Simulation summary

PmCuSi [I41md] | r2SCAN (remark: 4f moments left out) | highest magnetic moment on any atom 0.03 Bohr magnetons | μ_0M_s 0.02 T | absolute value of the spin polarization at EF 6 %
Zr4MoSiB2 [I4/mcm] | r2SCAN | net magnetization 0.00 Bohr magnetons per atom